Relaxed structures from a DFT study of these cases:
- a Si dangling bond (backed by three Si) with Al in place of the Si near the interface of SiO2 on Si0.75Ge0.25(001) strained to Si
- a Si dangling bond (backed by three Si) near the interface of SiO2 on Si0.75Ge0.25(001) strained to Si

They can include metastable forms and reference structures, such as a clean host or a free molecule. Learned potentials proposed many of the starting structures, and made any amorphous part.

A periodic cell (AlGe20H5O69Si112, charge -1, net moment 1 μB), relaxed in r2SCAN:
207
Lattice="10.8886 0 0 0 10.8886 0 0.5327 0.1803 30.2467" pbc="T T T"
O 2.786 8.214 0.138
O 8.34 2.677 0.235
Si 1.651 7.114 0.624
Si 3.904 9.329 0.648
Si 4.428 4.127 0.651
Al 7.446 7.332 0.73
Si 9.17 9.107 0.686
Si 1.336 1.329 0.756
Si 7.259 1.552 0.779
Si 9.448 3.74 0.859
Si 2.807 5.406 1.851
Si 5.512 8.174 1.92
Si 2.824 0.041 2.001
Si 8.31 5.441 1.979
Si 0.086 8.219 1.967
Si 5.698 2.766 2.069
Si 8.306 10.82 2.074
Si 10.919 2.569 2.203
Si 4.225 1.4 3.338
Si 1.494 4.051 3.318
Si 4.176 6.776 3.274
Si 9.677 6.785 3.334
Si 6.84 9.505 3.349
Si 7.016 4.116 3.436
Si 1.47 9.537 3.358
Si 9.58 1.253 3.534
Si 2.876 2.752 4.712
Ge 0.138 5.417 4.745
Ge 5.53 5.439 4.737
Si 2.855 8.158 4.678
Si 8.284 8.165 4.671
Si 8.306 2.724 4.818
Ge 0.113 10.805 4.845
Ge 5.536 10.891 4.77
Ge 1.514 1.385 6.148
Ge 1.525 6.82 6.147
Ge 6.944 6.834 6.136
Si 4.163 9.496 6.133
Ge 6.923 1.383 6.201
Si 4.189 4.073 6.158
Si 9.669 4.056 6.176
Si 9.591 9.45 6.178
Si 2.867 5.438 7.546
Si 8.302 5.423 7.514
Si 10.989 8.142 7.532
Si 5.546 8.186 7.523
Si 2.846 10.863 7.523
Si 5.542 2.747 7.553
Si 11.015 2.72 7.556
Si 8.292 10.862 7.552
Si 4.177 1.373 8.872
Si 9.636 1.36 8.911
Si 1.513 4.058 8.897
Si 6.948 4.076 8.895
Si 4.205 6.824 8.907
Si 9.64 6.783 8.885
Si 1.473 9.504 8.878
Si 6.915 9.518 8.9
Si 8.291 8.152 10.23
Si 2.879 2.73 10.276
Si 8.298 2.737 10.287
Ge 5.574 5.434 10.29
Ge 10.998 5.395 10.27
Si 2.846 8.194 10.27
Ge 5.521 10.901 10.267
Ge 10.995 10.852 10.292
Si 9.595 9.468 11.648
Ge 1.529 1.363 11.684
Ge 6.887 1.409 11.7
Si 4.218 4.063 11.694
Si 9.652 4.055 11.705
Ge 1.509 6.786 11.671
Ge 6.973 6.824 11.706
Si 4.16 9.56 11.682
Si 10.935 8.098 13.009
Si 5.551 8.232 13
Si 8.221 10.819 12.988
Si 11.035 2.712 13.051
Si 2.908 5.427 13.068
Si 8.333 5.423 13.101
Si 2.855 10.898 13.138
Si 5.534 2.776 13.162
Si 9.602 1.284 14.254
Si 1.415 9.425 14.319
Si 1.551 4.053 14.41
Si 4.262 6.883 14.374
Si 6.874 9.525 14.43
Si 6.973 4.128 14.506
Si 9.644 6.795 14.5
Si 4.18 1.415 14.562
Si 10.892 10.747 15.588
Si 8.37 2.646 15.706
Si 2.801 8.155 15.706
Ge 11.088 5.409 15.821
Ge 5.765 5.736 15.844
Si 8.267 8.216 15.804
Si 3.021 2.97 15.946
Ge 5.577 10.917 15.91
O 1.068 0.881 16.308
Si 10.072 3.616 16.984
Si 4.204 4.599 17.084
Si 1.812 6.571 17.126
Si 3.953 9.61 17.098
Si 9.412 9.753 17.096
Si 7.296 1.16 17.159
Si 0.806 2.006 17.444
O 2.314 2.622 17.451
Ge 6.933 7.18 17.501
O 3.025 5.602 17.66
O 8.365 10.902 17.661
H 3.025 10.532 17.812
H 9.645 3.978 18.349
O 5.013 3.975 18.356
O 1.104 7.213 18.447
O 9.991 8.967 18.422
O 6.805 2.011 18.466
Si 5.338 8.568 18.613
O 11.199 1.215 18.769
Si 6.317 3.411 19.115
O 7.542 4.482 19.162
O 9.588 6.417 19.193
Si 10.629 7.673 19.17
Si 8.003 6.037 19.382
O 5.935 9.859 19.462
O 4.757 7.537 19.764
Si 10.917 1.242 20.354
O 5.841 3.124 20.618
O 9.327 1.183 20.72
O 11.033 8.14 20.666
O 0.666 2.609 20.902
O 4.651 0.801 21.026
O 7.745 6.352 20.971
Si 5.639 10.416 20.96
O 0.699 10.782 20.969
O 3.253 2.973 21.25
Si 4.56 7.678 21.371
Si 4.716 2.356 21.477
O 1.591 4.976 21.613
Si 10.933 9.445 21.616
O 7.038 10.896 21.582
O 3.034 7.279 21.72
Si 1.777 3.358 21.796
O 4.927 9.207 21.782
Si 8.593 0.265 21.85
O 9.355 9.725 21.879
O 5.516 6.681 22.199
Si 7.018 6.131 22.411
Si 2.324 6.079 22.543
O 6.999 4.569 22.86
O 5.214 2.547 23.008
O 0.798 9.17 23.007
O 8.735 0.991 23.277
O 1.508 2.85 23.302
O 3.466 5.254 23.339
O 1.319 6.687 23.642
O 7.696 6.99 23.604
Si 6.212 3.527 23.834
H 1.948 3.265 24.052
Si 0.663 8.063 24.176
O 10.012 7.765 24.467
Si 8.104 1.241 24.738
O 7.215 2.593 24.683
O 5.349 4.403 24.885
Si 3.924 5.153 24.879
Si 8.578 7.248 24.941
O 7.202 10.838 25.165
O 4.049 6.62 25.526
O 1.374 8.597 25.5
O 2.761 4.249 25.559
O 9.347 1.485 25.736
O 8.716 5.85 25.756
O 7.97 8.405 25.903
O 5.454 8.852 25.926
H 2.87 10.585 25.957
Si 6.889 9.587 26.163
O 0.764 2.763 26.374
Si 4.551 7.694 26.636
Si 2.17 9.471 26.607
Si 10.166 2.297 26.865
Si 2.047 3.614 26.867
O 9.335 3.653 27.204
Si 8.971 5.236 27.238
O 3.263 8.446 27.266
O 3.13 2.66 27.587
O 5.325 4.171 27.64
O 5.397 6.854 27.739
O 1.122 10.064 27.678
O 6.911 10.192 27.666
O 1.641 4.821 27.845
O 5.372 1.455 27.949
O 10.201 6.057 27.92
O 10.374 1.267 28.092
O 7.615 5.444 28.088
Si 4.596 2.841 28.248
Si 6.023 5.477 28.334
Si 6.134 0.246 28.739
Si 0.574 5.552 28.819
Si 11.107 10.862 28.761
O 10.029 9.846 29.393
O 1.367 6.757 29.535
O 5.069 10.225 29.547
O 7.2 0.955 29.71
O 4.488 3.13 29.833
O 10.898 4.463 29.857
O 5.753 5.402 29.931
O 1.148 0.462 29.972
H 2.435 2.577 30.172

A periodic cell (AlGe20H5O69Si112), relaxed in r2SCAN:
207
Lattice="10.8886 0 0 0 10.8886 0 0.5327 0.1803 30.2467" pbc="T T T"
O 2.794 8.218 0.141
O 8.352 2.679 0.237
Si 4.432 4.145 0.636
Si 1.657 7.114 0.612
Si 3.898 9.348 0.63
Si 1.324 1.303 0.725
Si 9.202 9.13 0.657
Si 7.263 1.551 0.761
Si 9.478 3.728 0.84
Al 7.476 7.351 0.934
Si 2.81 5.41 1.845
Si 5.47 8.193 1.943
Si 2.821 0.044 1.99
Si 5.695 2.764 2.047
Si 8.339 5.391 2.013
Si 0.095 8.219 1.962
Si 8.313 10.821 2.065
Si 0.057 2.569 2.189
Si 4.227 1.399 3.324
Si 1.502 4.055 3.313
Si 4.168 6.761 3.288
Si 7.001 4.093 3.444
Si 9.694 6.792 3.356
Si 1.472 9.542 3.357
Si 6.854 9.513 3.366
Si 9.604 1.25 3.521
Si 2.881 2.75 4.71
Ge 5.531 5.432 4.745
Si 2.851 8.153 4.68
Si 8.29 8.164 4.698
Si 8.309 2.709 4.812
Ge 0.14 5.402 4.754
Ge 0.121 10.806 4.848
Ge 5.522 10.885 4.771
Ge 1.52 1.384 6.149
Ge 1.521 6.816 6.148
Ge 6.942 6.824 6.144
Si 4.159 9.486 6.136
Ge 6.926 1.369 6.195
Si 9.663 4.044 6.177
Si 4.19 4.066 6.161
Si 9.602 9.455 6.187
Si 2.866 5.43 7.548
Si 8.302 5.414 7.52
Si 10.991 8.137 7.54
Si 5.544 8.18 7.529
Si 2.847 10.861 7.527
Si 5.544 2.737 7.552
Si 11.018 2.715 7.558
Si 8.292 10.856 7.558
Si 4.181 1.366 8.876
Si 9.638 1.355 8.916
Si 1.512 4.054 8.902
Si 6.948 4.067 8.899
Si 4.203 6.817 8.912
Si 9.643 6.774 8.89
Si 1.476 9.501 8.884
Si 6.913 9.513 8.905
Si 8.29 8.144 10.231
Si 2.88 2.724 10.278
Si 8.299 2.732 10.293
Ge 5.571 5.424 10.292
Ge 11.001 5.389 10.277
Si 2.848 8.188 10.275
Ge 10.996 10.848 10.296
Ge 5.522 10.896 10.274
Si 9.594 9.461 11.647
Ge 1.53 1.359 11.686
Ge 6.888 1.405 11.705
Si 4.216 4.057 11.698
Si 9.652 4.05 11.709
Ge 1.511 6.781 11.676
Ge 6.971 6.816 11.705
Si 4.161 9.555 11.687
Si 10.935 8.094 13.011
Si 5.552 8.225 13.003
Si 8.222 10.813 12.988
Si 11.036 2.707 13.054
Si 2.909 5.422 13.072
Si 8.332 5.418 13.103
Si 2.856 10.893 13.141
Si 5.535 2.773 13.165
Si 9.601 1.278 14.254
Si 1.416 9.421 14.321
Si 1.552 4.049 14.414
Si 4.263 6.877 14.378
Si 6.876 9.52 14.432
Si 6.973 4.125 14.51
Si 9.645 6.791 14.502
Si 4.181 1.412 14.564
Si 10.894 10.744 15.59
Si 8.372 2.643 15.706
Si 2.803 8.152 15.708
Ge 11.089 5.406 15.823
Ge 5.767 5.734 15.849
Si 8.271 8.214 15.806
Ge 5.578 10.913 15.909
Si 3.024 2.967 15.95
O 1.07 0.886 16.296
Si 10.073 3.612 16.986
Si 4.205 4.597 17.089
Si 1.812 6.569 17.13
Si 3.954 9.611 17.097
Si 9.416 9.752 17.1
Si 7.297 1.158 17.159
Si 0.807 2.001 17.444
O 2.315 2.617 17.451
Ge 6.937 7.18 17.502
O 3.024 5.599 17.659
O 8.365 10.899 17.658
H 3.024 10.536 17.802
H 9.641 3.977 18.347
O 5.015 3.974 18.358
O 1.105 7.214 18.448
O 9.992 8.965 18.423
O 6.805 2.011 18.462
Si 5.343 8.572 18.612
O 11.198 1.202 18.762
Si 6.32 3.41 19.116
O 7.545 4.481 19.157
O 9.591 6.416 19.194
Si 10.63 7.673 19.175
Si 8.007 6.035 19.384
O 5.94 9.864 19.458
O 4.76 7.541 19.759
Si 10.918 1.241 20.349
O 5.848 3.124 20.619
O 9.329 1.187 20.717
O 11.033 8.141 20.67
O 0.67 2.612 20.883
O 4.649 0.805 21.016
O 7.745 6.35 20.971
Si 5.64 10.423 20.955
O 0.699 10.784 20.972
O 3.256 2.982 21.24
Si 4.56 7.685 21.365
Si 4.714 2.358 21.471
O 1.589 4.982 21.604
Si 10.931 9.448 21.617
O 7.037 10.907 21.583
O 3.032 7.288 21.71
Si 8.594 0.271 21.847
Si 1.776 3.363 21.78
O 4.929 9.213 21.777
O 9.352 9.729 21.88
O 5.514 6.688 22.196
Si 7.012 6.132 22.406
Si 2.325 6.086 22.529
O 6.989 4.572 22.861
O 5.207 2.545 23.005
O 0.79 9.172 23.014
O 8.741 0.997 23.276
O 1.505 2.855 23.288
O 3.473 5.263 23.323
O 1.332 6.691 23.643
O 7.69 6.987 23.606
Si 6.203 3.525 23.829
H 1.948 3.276 24.031
Si 0.662 8.059 24.174
O 10.015 7.744 24.471
Si 8.104 1.25 24.731
O 7.209 2.597 24.683
O 5.338 4.395 24.888
Si 3.922 5.16 24.861
Si 8.575 7.243 24.936
O 7.209 10.844 25.164
O 2.745 4.27 25.54
O 4.057 6.619 25.527
O 1.359 8.594 25.511
O 9.339 1.5 25.744
O 8.7 5.847 25.766
O 7.974 8.403 25.903
O 5.457 8.859 25.919
H 2.867 10.585 25.939
Si 6.895 9.589 26.149
O 0.759 2.776 26.391
Si 4.555 7.7 26.626
Si 2.173 9.472 26.595
Si 2.052 3.627 26.849
Si 10.159 2.308 26.87
O 9.328 3.662 27.233
Si 8.974 5.249 27.245
O 3.269 8.453 27.261
O 3.153 2.681 27.556
O 5.373 4.179 27.646
O 5.405 6.87 27.742
O 1.145 10.078 27.687
O 6.914 10.186 27.661
O 1.663 4.829 27.845
O 10.213 6.07 27.919
O 5.382 1.47 27.956
O 10.373 1.27 28.098
O 7.643 5.501 28.135
Si 4.608 2.861 28.234
Si 6.04 5.498 28.334
Si 6.145 0.252 28.721
Si 11.091 10.85 28.745
Si 0.591 5.561 28.803
O 10.001 9.808 29.342
O 1.371 6.77 29.527
O 5.083 10.232 29.543
O 7.22 0.947 29.696
O 4.467 3.165 29.819
O 10.914 4.477 29.851
O 5.769 5.431 29.939
O 1.06 0.404 30.031
H 2.415 2.492 30.066

A periodic cell (AlGe20H5O69Si112, charge +1, net moment 1 μB), relaxed in r2SCAN:
207
Lattice="10.8886 0 0 0 10.8886 0 0.5327 0.1803 30.2467" pbc="T T T"
O 2.788 8.221 0.139
O 8.352 2.677 0.236
Si 4.425 4.15 0.617
Si 1.649 7.117 0.593
Si 9.191 9.13 0.63
Si 3.896 9.35 0.611
Si 1.313 1.295 0.7
Si 7.258 1.55 0.743
Si 9.477 3.731 0.821
Al 7.469 7.345 0.909
Si 2.806 5.416 1.837
Si 0.082 8.223 1.947
Si 5.466 8.193 1.942
Si 2.814 0.045 1.984
Si 5.686 2.765 2.033
Si 8.332 5.388 2.014
Si 8.309 10.818 2.052
Si 0.064 2.575 2.181
Si 4.22 1.402 3.309
Si 1.5 4.063 3.302
Si 4.158 6.766 3.276
Si 9.686 6.798 3.343
Si 1.462 9.544 3.339
Si 6.99 4.09 3.43
Si 6.85 9.516 3.354
Si 9.599 1.256 3.498
Si 2.875 2.753 4.709
Ge 0.134 5.404 4.749
Ge 5.526 5.438 4.742
Si 2.84 8.158 4.682
Si 8.284 8.168 4.699
Si 8.304 2.709 4.81
Ge 0.115 10.81 4.842
Ge 5.514 10.89 4.765
Ge 1.512 1.387 6.139
Ge 1.512 6.818 6.142
Ge 6.936 6.827 6.138
Si 4.154 9.492 6.126
Ge 6.92 1.369 6.186
Si 9.658 4.048 6.166
Si 4.185 4.071 6.152
Si 9.598 9.462 6.179
Si 8.298 5.417 7.523
Si 10.987 8.143 7.543
Si 5.536 8.184 7.531
Si 2.843 10.866 7.53
Si 5.54 2.742 7.553
Si 11.012 2.718 7.56
Si 2.86 5.433 7.55
Si 8.287 10.86 7.561
Si 4.175 1.373 8.873
Si 9.632 1.36 8.913
Si 1.507 4.057 8.899
Si 6.943 4.071 8.896
Si 4.196 6.822 8.909
Si 9.638 6.78 8.886
Si 1.473 9.506 8.882
Si 6.907 9.517 8.903
Si 8.284 8.148 10.237
Si 2.875 2.729 10.285
Si 8.293 2.736 10.3
Ge 5.568 5.43 10.296
Ge 10.997 5.396 10.281
Si 2.842 8.192 10.283
Ge 5.517 10.902 10.279
Ge 10.993 10.854 10.301
Si 9.59 9.466 11.648
Ge 1.525 1.363 11.689
Ge 6.881 1.411 11.707
Si 4.213 4.063 11.699
Si 9.648 4.056 11.71
Ge 1.506 6.785 11.679
Ge 6.967 6.82 11.709
Si 4.156 9.56 11.688
Si 10.931 8.099 13.018
Si 5.547 8.23 13.011
Si 8.216 10.818 12.993
Si 11.031 2.712 13.063
Si 2.905 5.427 13.08
Si 8.329 5.423 13.111
Si 2.852 10.898 13.148
Si 5.531 2.78 13.173
Si 9.594 1.284 14.257
Si 1.413 9.425 14.325
Si 1.548 4.053 14.419
Si 4.259 6.882 14.383
Si 6.874 9.525 14.437
Si 6.969 4.132 14.517
Si 9.641 6.797 14.508
Si 4.178 1.417 14.568
Si 10.891 10.751 15.595
Si 8.37 2.649 15.714
Si 2.799 8.157 15.714
Ge 11.086 5.41 15.831
Si 8.269 8.22 15.813
Ge 5.764 5.743 15.857
Ge 5.575 10.919 15.914
Si 3.021 2.972 15.958
O 1.066 0.904 16.283
Si 10.071 3.618 16.995
Si 4.203 4.602 17.098
Si 1.809 6.576 17.139
Si 3.95 9.618 17.101
Si 9.415 9.758 17.109
Si 7.293 1.163 17.167
Si 0.804 2.003 17.449
O 2.313 2.62 17.454
Ge 6.935 7.187 17.508
O 3.021 5.604 17.66
O 8.361 10.903 17.658
H 3.015 10.547 17.795
O 5.015 3.979 18.36
H 9.637 3.985 18.354
O 9.99 8.97 18.426
O 6.801 2.017 18.465
O 1.102 7.222 18.452
Si 5.34 8.582 18.619
O 11.191 1.192 18.753
Si 6.319 3.416 19.124
O 7.545 4.487 19.151
O 9.588 6.422 19.192
Si 10.628 7.679 19.184
Si 8.008 6.038 19.388
O 5.934 9.878 19.454
O 4.76 7.548 19.759
Si 10.917 1.246 20.346
O 5.849 3.133 20.625
O 9.328 1.197 20.712
O 11.029 8.149 20.676
O 0.674 2.623 20.856
O 4.644 0.816 21.014
O 7.738 6.355 20.969
Si 5.636 10.436 20.956
O 0.699 10.792 20.973
O 3.255 2.998 21.234
Si 4.556 7.695 21.367
Si 4.709 2.369 21.473
O 1.584 4.994 21.593
Si 10.927 9.459 21.622
O 7.035 10.92 21.577
O 3.027 7.3 21.706
Si 8.591 0.282 21.844
Si 1.771 3.374 21.766
O 4.927 9.224 21.775
O 9.349 9.741 21.879
O 5.511 6.699 22.197
Si 7.007 6.14 22.407
Si 2.321 6.095 22.522
O 6.985 4.58 22.862
O 5.2 2.554 23.008
O 0.784 9.182 23.019
O 8.737 1.012 23.272
O 1.49 2.861 23.269
O 3.47 5.271 23.313
O 1.33 6.697 23.639
O 7.692 6.998 23.6
Si 6.198 3.534 23.829
H 1.938 3.275 24.014
Si 0.661 8.064 24.174
O 10.018 7.744 24.483
Si 8.095 1.258 24.725
O 7.202 2.606 24.686
O 5.333 4.406 24.888
Si 3.916 5.166 24.851
Si 8.572 7.249 24.931
O 7.2 10.849 25.155
O 2.739 4.27 25.526
O 4.042 6.622 25.528
O 1.362 8.598 25.512
O 9.325 1.499 25.747
O 8.685 5.85 25.762
O 7.969 8.408 25.9
O 5.451 8.861 25.905
H 2.864 10.598 25.938
Si 6.888 9.591 26.132
O 0.75 2.777 26.38
Si 4.549 7.706 26.616
Si 2.175 9.48 26.589
Si 2.044 3.629 26.83
Si 10.151 2.313 26.862
O 9.326 3.668 27.236
Si 8.965 5.253 27.237
O 3.272 8.466 27.263
O 3.143 2.685 27.547
O 5.366 4.186 27.643
O 6.904 10.187 27.649
O 5.402 6.879 27.737
O 1.151 10.082 27.692
O 1.655 4.83 27.831
O 10.201 6.078 27.915
O 5.375 1.479 27.953
O 10.372 1.28 28.099
O 7.639 5.503 28.139
Si 4.597 2.868 28.22
Si 6.036 5.507 28.322
Si 6.14 0.257 28.702
Si 11.079 10.851 28.731
Si 0.585 5.566 28.781
O 9.983 9.806 29.32
O 1.366 6.774 29.514
O 5.079 10.242 29.536
O 7.217 0.945 29.685
O 4.448 3.172 29.81
O 10.913 4.489 29.845
O 5.763 5.44 29.933
O 1.023 0.388 30.048
H 2.399 2.467 30.022

A periodic cell (AlGe20H5O69Si112, charge +2), relaxed in r2SCAN:
207
Lattice="10.8886 0 0 0 10.8886 0 0.5327 0.1803 30.2467" pbc="T T T"
O 2.788 8.223 0.14
O 8.356 2.674 0.237
Si 4.426 4.154 0.6
Si 1.647 7.117 0.58
Si 9.185 9.126 0.606
Si 3.9 9.349 0.595
Si 1.31 1.288 0.68
Si 7.258 1.547 0.729
Si 9.482 3.73 0.805
Al 7.466 7.333 0.883
Si 2.808 5.418 1.832
Si 0.076 8.225 1.937
Si 5.469 8.189 1.94
Si 2.814 0.043 1.98
Si 5.683 2.764 2.023
Si 8.332 5.384 2.014
Si 8.312 10.813 2.042
Si 0.074 2.577 2.174
Si 4.22 1.402 3.297
Si 1.503 4.065 3.293
Si 4.157 6.767 3.266
Si 9.684 6.799 3.332
Si 1.459 9.542 3.325
Si 6.854 9.513 3.344
Si 6.988 4.085 3.419
Si 9.602 1.258 3.479
Si 2.876 2.752 4.708
Ge 0.134 5.404 4.745
Ge 5.526 5.44 4.74
Si 2.837 8.159 4.683
Si 8.285 8.168 4.702
Si 8.304 2.705 4.808
Ge 0.115 10.81 4.837
Ge 5.513 10.89 4.758
Ge 1.511 1.384 6.131
Si 4.187 4.07 6.145
Ge 1.509 6.815 6.136
Ge 6.935 6.825 6.134
Si 4.156 9.492 6.117
Ge 6.92 1.364 6.178
Si 9.658 4.048 6.157
Si 9.601 9.464 6.174
Si 8.299 5.415 7.526
Si 10.989 8.143 7.547
Si 5.535 8.184 7.534
Si 2.844 10.864 7.534
Si 5.541 2.741 7.554
Si 11.012 2.717 7.563
Si 2.86 5.431 7.552
Si 8.287 10.859 7.565
Si 4.175 1.374 8.87
Si 9.632 1.36 8.911
Si 1.508 4.055 8.896
Si 6.944 4.069 8.893
Si 4.195 6.821 8.906
Si 9.638 6.779 8.884
Si 1.475 9.505 8.881
Si 6.907 9.515 8.901
Si 8.284 8.146 10.244
Si 2.875 2.728 10.294
Si 8.293 2.735 10.309
Ge 5.569 5.431 10.302
Ge 10.999 5.396 10.288
Si 2.842 8.19 10.293
Ge 5.517 10.902 10.285
Ge 10.995 10.855 10.308
Si 9.591 9.467 11.649
Ge 1.525 1.362 11.692
Ge 6.879 1.412 11.71
Si 4.215 4.064 11.701
Si 9.649 4.056 11.712
Ge 1.507 6.783 11.684
Ge 6.967 6.819 11.713
Si 4.156 9.561 11.69
Si 10.931 8.099 13.028
Si 5.548 8.231 13.024
Si 8.216 10.817 13
Si 11.032 2.712 13.075
Si 2.906 5.425 13.092
Si 8.33 5.423 13.122
Si 5.532 2.781 13.185
Si 2.853 10.898 13.159
Si 9.591 1.286 14.262
Si 1.414 9.425 14.331
Si 1.549 4.052 14.428
Si 4.258 6.881 14.392
Si 6.876 9.527 14.445
Si 6.97 4.133 14.527
Si 9.643 6.796 14.516
Si 4.177 1.419 14.573
Si 10.891 10.753 15.605
Si 8.373 2.65 15.728
Si 2.8 8.158 15.726
Ge 11.088 5.41 15.845
Si 8.271 8.222 15.826
Ge 5.767 5.748 15.87
Ge 5.577 10.922 15.923
Si 3.024 2.973 15.974
O 1.063 0.917 16.274
Si 10.072 3.62 17.01
Si 4.206 4.605 17.112
Si 3.951 9.622 17.107
Si 9.419 9.76 17.125
Si 7.294 1.165 17.181
Si 1.81 6.579 17.155
Si 0.805 2 17.46
O 2.314 2.617 17.462
Ge 6.939 7.188 17.52
O 3.022 5.606 17.667
O 8.362 10.904 17.663
H 3.014 10.553 17.794
O 5.02 3.981 18.367
H 9.639 3.989 18.367
O 9.994 8.971 18.436
O 6.801 2.019 18.473
O 1.103 7.227 18.461
Si 5.34 8.586 18.628
O 11.189 1.174 18.751
Si 6.322 3.418 19.137
O 7.548 4.488 19.153
O 9.591 6.424 19.193
Si 10.63 7.681 19.201
Si 8.013 6.036 19.401
O 5.933 9.884 19.455
O 4.753 7.549 19.755
Si 10.92 1.24 20.349
O 5.851 3.135 20.635
O 9.331 1.19 20.71
O 11.029 8.15 20.69
O 0.678 2.623 20.839
O 4.648 0.818 21.018
O 7.741 6.357 20.976
Si 5.638 10.436 20.963
O 0.705 10.79 20.979
O 3.256 2.998 21.233
Si 4.55 7.694 21.367
Si 4.708 2.369 21.481
O 1.581 4.993 21.587
Si 10.934 9.461 21.638
O 7.04 10.912 21.58
O 3.021 7.299 21.701
Si 8.594 0.283 21.849
Si 1.769 3.374 21.759
O 4.926 9.221 21.773
O 9.357 9.745 21.897
O 5.505 6.692 22.187
Si 7.001 6.138 22.411
Si 2.318 6.093 22.517
O 6.984 4.579 22.864
O 5.197 2.555 23.016
O 0.795 9.182 23.031
O 8.735 1.027 23.27
O 1.481 2.858 23.26
O 3.472 5.269 23.305
O 1.334 6.692 23.642
O 7.672 7.001 23.606
Si 6.197 3.536 23.834
H 1.934 3.267 24.005
Si 0.659 8.055 24.177
O 10.011 7.734 24.462
Si 8.093 1.263 24.723
O 7.199 2.609 24.696
Si 3.914 5.169 24.843
O 5.333 4.412 24.891
Si 8.568 7.248 24.926
O 7.203 10.85 25.149
O 2.738 4.274 25.518
O 4.037 6.626 25.522
O 1.337 8.579 25.532
O 9.322 1.5 25.751
O 8.682 5.849 25.76
O 7.976 8.408 25.901
O 5.455 8.861 25.896
H 2.847 10.589 25.907
Si 6.893 9.59 26.121
O 0.748 2.78 26.375
Si 4.549 7.71 26.606
Si 2.171 9.476 26.58
Si 2.043 3.632 26.818
Si 10.149 2.317 26.858
O 9.328 3.672 27.244
Si 8.964 5.256 27.232
O 3.277 8.474 27.258
O 3.141 2.688 27.541
O 5.37 4.189 27.643
O 6.905 10.186 27.643
O 5.4 6.884 27.733
O 1.166 10.091 27.698
O 1.657 4.831 27.825
O 10.198 6.084 27.914
O 5.373 1.482 27.951
O 10.376 1.287 28.101
O 7.642 5.511 28.144
Si 4.595 2.872 28.209
Si 6.037 5.514 28.312
Si 6.141 0.257 28.686
Si 11.077 10.852 28.721
Si 0.586 5.569 28.766
O 9.976 9.801 29.302
O 1.366 6.776 29.507
O 5.082 10.243 29.53
O 7.218 0.941 29.678
O 4.441 3.176 29.803
O 10.919 4.494 29.841
O 5.765 5.447 29.929
H 2.4 2.446 29.99
O 0.998 0.375 30.063
